{"compound": "FePt3", "space_group": "I4/mmm", "method": "PBEsol", "mean density of states in a window of roughly ±0.4 eV centred on EF [states/eV per atom]": 1.075, "spin polarisation in the vicinity of the Fermi level [%]": -15.00, "largest on-site spin moment [Bohr magnetons]": 3.078, "expt.": "FePt3 (Pm-3m): ordered moment = 3.3 μB (for Fe)"}
{"compound": "Mn4Co3", "space_group": "R-3", "method": "PBEsol", "remark": "doubtful", "mean density of states in a window of roughly ±0.4 eV centred on EF [states/eV per atom]": 0.845, "spin polarisation in the vicinity of the Fermi level [%]": 58.75, "largest on-site spin moment [Bohr magnetons]": 2.727}
{"compound": "In1 Ir1 Y2", "space_group": "P4/mmm", "method": "PBEsol", "mean density of states in a window of roughly ±0.4 eV centred on EF [states/eV per atom]": 0.570}
{"compound": "Ta1 Te8 Zr3", "space_group": "R3̄m", "system": "neutral vacant Zr site, supercell size: 24 atoms", "method": "optB88-vdW", "mean density of states in a window of roughly ±0.4 eV centred on EF [states/eV per atom]": 0.523}
{"compound": "Ag14 Au1 Bi1", "space_group": "Amm2", "system": "neutral vacant Ag site (site 1 of 7), supercell size: 32 atoms", "method": "PBEsol", "mean density of states in a window of roughly ±0.4 eV centred on EF [states/eV per atom]": 0.305}
{"compound": "Mo1 P2", "space_group": "Cmc2₁", "system": "substitutional F on the P site (5-fold site), substitution level 1/24", "method": "r²SCAN", "mean density of states in a window of roughly ±0.4 eV centred on EF [states/eV per atom]": 0.297}
{"compound": "In2 Mg5 Zn1", "space_group": "C2/m", "system": "substitutional Pb on the In site, substitution level 1/8", "method": "SCAN+rVV10", "mean density of states in a window of roughly ±0.4 eV centred on EF [states/eV per atom]": 0.362}
{"compound": "Mo3 S2 Se6 Ti1", "space_group": "P3m1", "method": "MS-PBEl", "mean density of states in a window of roughly ±0.4 eV centred on EF [states/eV per atom]": 0.120}
{"compound": "Bi3 S4", "space_group": "R3̄m", "system": "substitutional I on the S site (3-fold site), substitution level 1/16", "method": "optB86b-vdW", "mean density of states in a window of roughly ±0.4 eV centred on EF [states/eV per atom]": 0.369}
{"compound": "C6 Nb3 V2 W1", "space_group": "Pm", "system": "neutral vacant vanadium site (site 1 of 2), supercell size: 24 atoms", "method": "r²SCAN", "mean density of states in a window of roughly ±0.4 eV centred on EF [states/eV per atom]": 0.364}
{"compound": "HfPt4Se9Te", "space_group": "P3m1", "system": "neutral Te-on-Se antisite (site 4 of 9), 45-atom cell", "method": "r2SCAN+D3(BJ)", "mean density of states in a window of roughly ±0.4 eV centred on EF [states/eV per atom]": 0.216}
{"compound": "Cl1 N1 U1", "space_group": "P4/nmm", "method": "PBEsol+U+SOC", "remark": "doubtful", "mean density of states in a window of roughly ±0.4 eV centred on EF [states/eV per atom]": 0.004}
{"compound": "Ti5NbIr6", "space_group": "Immm", "method": "r²SCAN", "mean density of states in a window of roughly ±0.4 eV centred on EF [states/eV per atom]": 0.569}
{"compound": "Sn1 Ta3", "space_group": "Pm3̄n", "system": "substitutional La on the Ta site, substitution level 1/24", "method": "optB88-vdW", "mean density of states in a window of roughly ±0.4 eV centred on EF [states/eV per atom]": 0.956}
{"compound": "CaAl3Ge", "space_group": "P1", "method": "r²SCAN", "mean density of states in a window of roughly ±0.4 eV centred on EF [states/eV per atom]": 0.381}
{"compound": "Mn1 Rh3 Zr4", "space_group": "P4/mmm", "method": "r²SCAN", "mean density of states in a window of roughly ±0.4 eV centred on EF [states/eV per atom]": 0.692}